Calculated properties

Cu2SnBi (#187); GGA-PBE (remark: doubtful); DOS within ~0.4 eV of EF 0.372 states/eV per atom
Te5S3 (Pm-3m); GGA-PBE; B0 60 GPa
Zr2Ta3 (#166); EAM (force field); V/N 19.8 Å³/atom
CuAuSn (#139); MACE-MPA-0 (machine-learned potential); V/N 18.9 Å³/atom
PdPTe (#8), (010)-oriented surface, 3.6 Å film; MACE-MPA-0 (machine-learned potential) (remark: doubtful); γ_surf 0.23 J m⁻²
Si7Ge4Sn3 (Cm); PET-MAD-S 1.6 (machine-learned potential); formation energy from the elements 0.08 eV/atom
InAlSb2 (#156), (11-20)-oriented surface, 8.9 Å film; optB88-vdW; computed band-gap energy 1.04 eV
Y2AlSi2 (#71), (100)-oriented surface, 6.1 Å film; r²SCAN (remark: doubtful: it includes the strain energy of another functional's geometry); γ_surf 1.50 J m⁻²
zinc-blende gallium antimonide (#216), (110)-oriented surface, 13.0 Å film; GGA-PBEsol; ionization potential (IP) 4.48 eV; vs lab value: ionisation energy = 4.79 eV (single crystal, (110) face, 1x1 surface)
InScN2 (#33), (010)-oriented surface, 10.6 Å film; RPBE; ionization potential (IP) 4.13 eV
RhPtO4 (Cmmm); PW91; DOS within ~0.4 eV of EF 0.592 states/eV per atom
AlBN2 (#8), substitutional Cd on the Al site, 12.5% Cd; GGA-PBE; unit cell dimension a 5.915 Å; lattice parameter b 2.698 Å; length of lattice vector c 4.914 Å; average distance from the dopant site to its 4 nearest neighbors 2.195 Å; ΔV/V (per-atom volumes) 4.068 %
HfCoSi (#216), substitutional W on the Hf site, 1 in 8; PET-OMat-S (machine-learned potential); substitutional energy -0.08 eV
Cd4SeTe3 (#6), substitutional Al on the Cd site (site 2 of 4), 1 in 16; r²SCAN; substitutional energy 0.92 eV
yttrium niobate (#13), (010)-oriented surface, 10.8 Å film; r²SCAN; CBM depth below vacuum 3.75 eV
Al2AsSb (#1), neutral Sb-on-Al antisite (site 4 of 6), 24-atom cell; DFT-LDA; computed E_LUMO − E_HOMO 0.000 eV